{"formula": "perovskite cell of 8 SrTiO3 units with co-substitution of 6 Sr by Ca and 6 Ti by Hf", "case": "a single unstressed quasi-random cell", "xc": "r²SCAN+rVV10", "remark": "not checked against measurements; the perovskite cell's tilts and polarity may come from its cation order", "total energy minus the combined energy of 0.25 SrTiO3 and 0.75 CaHfO3, each in the perovskite structure [meV per formula unit]": 103.5}